- SbB3O6 [C2]: HSE06 calculated lowest direct bandgap 5.80 eV, theoretical density 3.66 g/cm3, decomposition energy (negative if stable) -33 meV atom⁻¹
- geikielite (MgTiO3) [R-3]: HSE06 calculated lowest direct bandgap 5.40 eV, theoretical density 3.92 g/cm3, decomposition energy (negative if stable) -9 meV atom⁻¹; vs experimental value: band gap = 3.7 eV (298 K), density = 3.91 g/cm³ (298 K)
- CuEr3SiS7 [P63]: HSE06 (remark: 4f levels left out) calculated lowest direct bandgap 3.04 eV
- Ba3HfS5 [P4/mmm]: HSE06 calculated lowest direct bandgap 1.78 eV
- Bi2Pb2O4S [C2/m]: PBE calculated lowest direct bandgap 1.51 eV
- ZnSrSiSe4 [I222]: r2SCAN+rVV10 calculated lowest direct bandgap 2.55 eV
- Al2GaInSb4 [R3m]: HSE06 calculated lowest direct bandgap 0.77 eV
- ScAlO3 [R3c]: HSE06 calculated lowest direct bandgap 6.82 eV
- ilmenite-type calcium tin oxide: HSE06 calculated lowest direct bandgap 5.07 eV
- scandium oxybromide [Cmcm]: HSE06 calculated lowest direct bandgap 4.94 eV
- N-Nb2O5 [C2/m]: r2SCAN calculated lowest direct bandgap 2.57 eV; vs experimental value: Nb2O5 (orthorhombic, Pbam): band gap = 3.5 eV
- cesium magnesium fluoride [Pm-3m]: HSE06 calculated lowest direct bandgap 9.01 eV, theoretical density 4.77 g/cm3, decomposition energy (negative if stable) 65 meV atom⁻¹